First-principles data

Compound	Symmetry	System	Theory	Remark	Result
SrAlPt2Ga4	Amm2	-	OFR2	-	N(E) within ~0.2 eV of E_F 0.369 states/eV per atom
Cu₂Mg₂Y	I4/mmm	-	r2SCAN	-	N(E) within ~0.2 eV of E_F 0.562 states/eV per atom
OTi₆	P3̄1m	uniaxial strain ε = +1.2% along [0001]	PBEsol	-	N(E) within ~0.2 eV of E_F 0.770 states/eV per atom; E_strained − E_unstrained 1.635 meV per atom; applied uniaxial stress (σ > 0 for tension) 2.732 GPa
InTe	Fm3̄m	uniaxial strain ε = -3% along [111]	HSE06	-	N(E) within ~0.2 eV of E_F 0.447 states/eV per atom; average Fermi velocity 9.960 10⁵ m/s; E_strained − E_unstrained 2.710 meV per atom; applied uniaxial stress (σ > 0 for tension) -0.676 GPa
AsAuLi₂	P6₃/mmc	-	LDA	-	N(E) within ~0.2 eV of E_F 0.070 states/eV per atom
Zr2CN	Pmma	-	HSEsol	-	N(E) within ~0.2 eV of E_F 0.381 states/eV per atom
In₂PbSn	I4̄m2	uniaxial strain ε = -2% along [010]	PBEsol+D3(BJ)	-	N(E) within ~0.2 eV of E_F 0.533 states/eV per atom
LaNi2Ga2	I4/mmm	-	WC	-	N(E) within ~0.2 eV of E_F 0.860 states/eV per atom
L12 Al₃Ta	-	-	HSE06	-	N(E) within ~0.2 eV of E_F 0.429 states/eV per atom; average Fermi velocity 7.153 10⁵ m/s
NbV3CN3	P3m1	-	r2SCAN	doubtful: the average over energy may be far from the value at the Fermi level itself, and can even change the other way	N(E) within ~0.2 eV of E_F 0.416 states/eV per atom
CrCuNb₂	Fm3̄m	-	N12-SX	-	N(E) within ~0.2 eV of E_F 0.582 states/eV per atom
Ca2PdGe	Amm2	-	LDA+SOC	-	N(E) within ~0.2 eV of E_F 0.632 states/eV per atom; average Fermi velocity 3.822 10⁵ m/s
Ru2PtGa4	I4/mmm	-	r2SCAN+SOC	-	N(E) within ~0.2 eV of E_F 0.403 states/eV per atom
BaCaCu₂Si₂	P3̄m1	-	N12	doubtful: it relaxed to a cell whose proportions differ from the given one's by over 8%	N(E) within ~0.2 eV of E_F 0.771 states/eV per atom
AuNbTi₂	Fm3̄m	-	PBEsol	-	N(E) within ~0.2 eV of E_F 0.639 states/eV per atom; average Fermi velocity 2.933 10⁵ m/s; isotropic shear modulus μ (Hill approximation) 66.68 GPa; isotropic Young's modulus in the Voigt–Reuss–Hill (VRH) scheme 176.2 GPa; elastic constant C11 258.0 GPa; elastic constant C12 117.4 GPa
Cd₅Rb	P6/mmm	with the lattice vectors of RbAu₅	AM05	-	N(E) within ~0.2 eV of E_F 0.442 states/eV per atom
body-centered cubic Mo	-	(110) biaxial strain, ε = +0.8%	HSE06	-	N(E) within ~0.2 eV of E_F 0.446 states/eV per atom; average Fermi velocity 9.547 10⁵ m/s
AlAsGaN	P222₁	ε_biax = +2% in the (010) plane, all other strains zero	N12-SX	doubtful: the average over energy may be far from the value at the Fermi level itself, and can even change the other way	N(E) within ~0.2 eV of E_F 0.062 states/eV per atom
InOPb₃	Pm3̄m	-	v2-sregTM	-	N(E) within ~0.2 eV of E_F 0.335 states/eV per atom
AgCaMgSi₂	I4̄m2	-	rev-vdW-DF2	-	N(E) within ~0.2 eV of E_F 0.194 states/eV per atom
Hg₃Pt₂Sr	P6/mmm	-	BLYP	-	N(E) within ~0.2 eV of E_F 0.410 states/eV per atom
O₂S₂Ti₃Zr	P3m1	-	PBEsol	-	N(E) within ~0.2 eV of E_F 0.673 states/eV per atom; isotropic shear modulus μ (Hill approximation) 78.60 GPa; isotropic Young's modulus in the Voigt–Reuss–Hill (VRH) scheme 206.0 GPa; elastic constant C11 251.5 GPa; elastic constant C12 113.0 GPa; elastic constant C13 161.4 GPa
NSn₂Y₄	I4/mmm	with the lattice vectors of Y₄Ge₂N	PBEsol	-	N(E) within ~0.2 eV of E_F 0.679 states/eV per atom
CuInPd	C2/m	-	PBEsol	-	N(E) within ~0.2 eV of E_F 0.395 states/eV per atom; isotropic shear modulus μ (Hill approximation) 34.48 GPa; isotropic Young's modulus in the Voigt–Reuss–Hill (VRH) scheme 95.49 GPa; direction-averaged ω_p 7.215 eV; bulk resistivity × MFP, directional mean 8.679 10⁻¹⁶ Ω m²; ν (Hill average) 0.385